Calculated properties

When subsurface interstitial F under the Si-terminated PtSi(011) surface (axes b < a < c, the most weakly bound atom of an adsorbed layer of 10.1 F atoms/nm² (8 per cell), with the others left on the surface, most stable site up to 2.37 Å deep) is calculated with r2SCAN+rVV10 on rescaled rev-vdW-DF2 geometries (remark: the same calculation in rev-vdW-DF2 missed its lab check on pure metals; the layer reconstructs the surface, and other reconstructions may be lower; metastable, as a structure with a displaced host atom lies lower; reference state: metastable, as a structure with a displaced host atom lies lower), the energy relative to adsorbed F is 3.05 eV.